{"compound": "wurtzite cadmium(II) selenide", "space_group": "P63mc", "system": "-1.2% biaxial strain in the (0001) plane", "lab value": "unstrained CdSe (P63mc): electron mass = 0.13 m_e (at Γ)", "method": "LDA (VWN)", "remark": "doubtful: the gap is so narrow that the bands may be inverted", "conduction-band effective mass [m_0]": 0.03}
{"compound": "Cs2VPbBr6", "space_group": "Fm-3m", "method": "revPBE", "conduction-band effective mass [m_0]": 0.62}
{"compound": "GeSi7C8", "space_group": "R3m", "system": "-1% uniaxial strain along [0001]", "method": "PBE", "conduction-band effective mass [m_0]": 0.46}
{"compound": "Y2Al3BN6", "space_group": "P3m1", "method": "PBE", "conduction-band effective mass [m_0]": 0.25}
{"compound": "Tl2TeCl6", "space_group": "Fm-3m", "system": "+1.5% biaxial strain in the (001) plane, other dimensions held", "method": "LDA", "conduction-band effective mass [m_0]": 0.44}
{"compound": "ordered Cd0.5Hg0.5S", "space_group": "R3m", "system": "on the lattice of MgHgS2", "method": "r2SCAN", "conduction-band effective mass [m_0]": 0.07}
{"compound": "diarsenic pentoxide", "space_group": "Fdd2", "system": "+2.4% biaxial strain in the (100) plane", "method": "PBEsol", "conduction-band effective mass [m_0]": 0.46}
{"compound": "In2Al5AsSb4P2", "space_group": "Cm", "system": "+1% uniaxial strain along [100], other dimensions held", "method": "PBEsol", "conduction-band effective mass [m_0]": 0.09}
{"compound": "lanthanum yttriate", "space_group": "P3m1", "system": "-1.2% biaxial strain in the (0001) plane", "method": "PBE", "conduction-band effective mass [m_0]": 1.07}
{"compound": "pre-perovskite PbTiO3", "space_group": "I4/m", "system": "-1.5% biaxial strain in the (110) plane", "method": "PBE", "conduction-band effective mass [m_0]": 1.15}
{"compound": "GaAl2B2As5", "space_group": "Imm2", "system": "-3% uniaxial strain along [100], other dimensions held", "method": "mBJ", "conduction-band effective mass [m_0]": 0.39}
{"compound": "TaVO5", "space_group": "Pnma", "method": "PBEsol", "conduction-band effective mass [m_0]": 0.69}
{"compound": "GaBiO4", "space_group": "P3121", "method": "r2SCAN", "conduction-band effective mass [m_0]": 0.43}
{"compound": "SrAl2HfO6", "space_group": "P4/mmm", "method": "LDA", "conduction-band effective mass [m_0]": 0.54}
{"compound": "NaLaTi2O6", "space_group": "Imm2", "method": "PBE", "conduction-band effective mass [m_0]": 0.82}
{"compound": "ordered W0.75Mo0.25Se2", "space_group": "Pmm2", "system": "+0.8% uniaxial strain along [100]", "method": "GFN1-xTB (tight binding)", "conduction-band effective mass [m_0]": 0.72}
{"compound": "In2GeSiO7", "space_group": "Cm", "method": "PBE", "conduction-band effective mass [m_0]": 0.30}
{"compound": "TiSn2S6", "space_group": "P-3m1", "system": "-1.2% biaxial strain in the (0001) plane", "method": "LDA", "conduction-band effective mass [m_0]": 0.77}
{"compound": "WMoSe2Te2", "space_group": "P3m1", "system": "+0.75% biaxial strain in the (0001) plane", "method": "PBE+D3(BJ)", "conduction-band effective mass [m_0]": 0.48}
{"compound": "YSc2AlN4", "space_group": "Cm", "method": "r2SCAN", "conduction-band effective mass [m_0]": 0.31}
{"compound": "Li2BaTa2O7", "space_group": "I4/mmm", "system": "-0.75% uniaxial strain along [110]", "method": "SCAN", "conduction-band effective mass [m_0]": 0.44}
{"compound": "GeSi3O8", "space_group": "C2", "system": "-2.4% biaxial strain in the (001) plane", "method": "r2SCAN", "conduction-band effective mass [m_0]": 0.57}
{"compound": "Lu2ScAlO6", "space_group": "P4/mmm", "method": "PBEsol", "conduction-band effective mass [m_0]": 0.47}
{"compound": "SnSi9", "space_group": "I-4", "system": "on the lattice of GeSi9", "method": "r2SCAN", "remark": "doubtful", "conduction-band effective mass [m_0]": 0.26}
{"compound": "Pb2ZrTiO6", "space_group": "Amm2", "method": "revTPSS", "conduction-band effective mass [m_0]": 0.30}
{"compound": "ordered ScGa0.5Al0.5O3", "space_group": "P-6m2", "method": "PBEsol", "conduction-band effective mass [m_0]": 0.54}
{"compound": "AlH3", "space_group": "R-3c", "method": "PBE", "conduction-band effective mass [m_0]": 0.31}
{"compound": "ordered Ge0.25Si0.75C", "space_group": "Cm", "method": "PBEsol", "conduction-band effective mass [m_0]": 0.36}
{"compound": "RbLaAu4O8", "space_group": "I-4", "system": "-3.6% biaxial strain in the (001) plane", "method": "WC", "remark": "doubtful: the k-points may have missed a band edge, or a crossing of bands", "conduction-band effective mass [m_0]": 1.26}
{"compound": "zirconium oxide sulfide", "space_group": "F-43m", "method": "WC", "conduction-band effective mass [m_0]": 0.46}
{"compound": "2H-SiC", "space_group": "P63mc", "system": "+0.75% biaxial strain in the (0001) plane", "lab value": "unstrained SiC (α, P63mc): electron mass = 0.6 m_e (averaged effective mass)", "method": "PBE", "conduction-band effective mass [m_0]": 0.36}
{"compound": "Cd3SSeTe", "space_group": "Imm2", "method": "TPSS", "conduction-band effective mass [m_0]": 0.08}